First-principles data

| Compound | Symmetry | Method | Remark | Result |
|---|---|---|---|---|
| rhombohedral AsSc2Te | R-3m, No. 166 | DFT (PBEsol) | - | density of states within about 0.2 eV of the Fermi level 0.449 states/eV per atom; mean Fermi velocity 4.857 10⁵ m/s |
| Ca2S3O3 | C2 | DFT (PBEsol) | - | hole mass (harmonic mean over directions) 0.793 m_e; highest zone-centre vibration of the computed cell 779.6 cm⁻¹ |
| trigonal BaCaGe2Zn2 | P-3m1, No. 164 | hybrid DFT (HSE06) | doubtful: it includes the strain energy of another functional's geometry | energy of formation -0.6 eV/atom |
| cubic Ba2InO6Ru | Fm-3m, No. 225 | DFT (LDA) | not the ground state | largest spin moment on one atom 1.765 μB |